Calculated properties

With vdW-DF2, we obtain for Mg4Se3O (Pm-3m) (remark: doubtful: the cell and its end members may not have kept one structure) a MgO–MgSe mixing energy (Fm-3m endmembers as reference) of 345.1 meV per atom.